Q: What does rVV10 give for C6H8N2O2 (P21/c) (+1.2% biaxial strain in the (001) plane)?
A: The calculated smallest direct gap is 2.163 eV.

Task: estimate the vdW-DF-cx result for InGa₅Te₃Se₃ (#8) (+0.5% biaxial strain in the (001) plane).
Answer: calculated smallest direct gap 1.113 eV